r2SCAN+rVV10 predicts that SiH2(NEt2)2 adsorbed on bare Pt(111) (coverage 0.60 per nm², intact) (remark: at best metastable, as a reacted form is lower in r2SCAN+rVV10) has a shortest bond from adsorbate H to surface Pt of 1.92 Å, a largest change in C-H bond length on adsorption of 0.080 Å, a largest change in C-N bond length on adsorption of -0.035 Å and a largest change in Si-N bond length on adsorption of 0.022 Å.